Computed values

r2SCAN meta-GGA run on YFeSiH in P4/nmm finished: bulk modulus B = 95 GPa
r2SCAN+U run on NiTcO3 in R3c finished: bulk modulus B = 223 GPa
r2SCAN meta-GGA run on CaZr3P4 in R-3m finished: bulk modulus B = 110 GPa
r2SCAN+rVV10 run on ScP in P63/mmc finished: bulk modulus B = 81 GPa
r2SCAN meta-GGA run on NaGaAl2As2Se2 in P-4m2 finished: bulk modulus B = 51 GPa
r2SCAN meta-GGA run on MnFeAl in P63/mmc finished: bulk modulus B = 136 GPa
r2SCAN+rVV10 run on Sr3PbSe4 in Pm-3m finished: bulk modulus B = 48 GPa
r2SCAN meta-GGA run on Hf2Ni3Si4 in Cmce finished: bulk modulus B = 192 GPa
r2SCAN meta-GGA run on AlReO4 in I41md finished: bulk modulus B = 253 GPa
r2SCAN meta-GGA run on Ti9SnSi2C6 in P-3m1 finished: bulk modulus B = 183 GPa
r2SCAN meta-GGA run on Rh4Ga2P in P4/mmm finished: bulk modulus B = 218 GPa
r2SCAN meta-GGA run on Ni9Ge in P4/mmm finished: bulk modulus B = 207 GPa